DFT results

Task: estimate the GGA-PBEsol result for neutral V_{O} (next to 2 Ti) in Ba3Ti2MnO9 in P-3m1 (45-atom cell, from the pure elements).
Answer: E_f 3.92 eV

Task: estimate the HSE06 hybrid DFT result for ZrTi2Mn(110) surface in P4/mmm (4.2 Å film).
Answer: calculated energy band gap 0.00 eV